First-principles data

[r2SCAN] InGaZnO4 in the amorphous phase, O atom (bonded to 1 Ga and 2 Zn at 1.86 to 1.96 Å), quenched, defect-free, sample ID 4 (remark: such values missed their lab check; a learned potential made the glass): ¹⁷O NMR quadrupolar coupling parameter C_Q = 5.52 MHz, η (EFG) = 0.40